crystal	symmetry	functional	electronic density of states at the Fermi level N(E_F) [per eV per atom]
ScReGe2	#55	r2SCAN	0.28
Cr3Ir7	#12	r2SCAN	0.64
Ba2PtSb2	#12	r²SCAN+rVV10	0.38
Ba3Ga2Si3	Cmcm	r2SCAN	0.49
La2Pd4ZnSn3	#115	r2SCAN	0.57
Tb2Co3Ge5	#72	r2SCAN	0.47
Y2RuPd	Fm-3m	r2SCAN	0.40
Dy11Ni4In9	Cmmm	r2SCAN	0.50
SrCaPd4Sn2	#187	r2SCAN	0.50
SrNiRuB2	#119	r2SCAN	0.12
AuSn2P	R-3m	r2SCAN	0.30
SrCa2N	R-3m	r²SCAN+rVV10	0.55
CaMgAg4Al2	#166	r2SCAN	0.34
MnRh2Ir5	#139	r2SCAN	0.98
Sc2MgPd5	#55	r2SCAN	0.23
Mg2NiAs2	P63/mmc	r2SCAN	0.59
CaSc2Au2	P4/mbm	r2SCAN	0.83
Sc3Pd2Ga7	#65	r2SCAN	0.41
Ba3Ag3Al	C2/m	r2SCAN	0.66
HfRuIrGa	#216	r2SCAN	0.047
ScCo3Ru3P4	#187	r2SCAN	0.47
CrRu3	P63/mmc	r2SCAN	0.76
Y5CoTe2	#62	r²SCAN+rVV10	0.62
Cu6Au12Ge	#148	r2SCAN	0.28
CsNb6S8	P-3	r2SCAN	0.14
Hg2In2ClF	#26	r²SCAN+rVV10	0.077
ZrMn12	#5	r2SCAN	0.53
MgZr3C	#63	r2SCAN	0.74
Ca3PaPu2N6	#12	r2SCAN	0.36
CmCrPo2O	#12	r2SCAN	0.29
SrLaAu4	#71	r2SCAN	0.64
BaZnSn4	Cmcm	r2SCAN	0.39